Sc5Ge3 (P63/mcm, no. 193), face: (1 0 2) | r²SCAN | surface energy of the lowest termination of (102) 1.36 J/m² | work function of the lowest termination of (102) 3.72 eV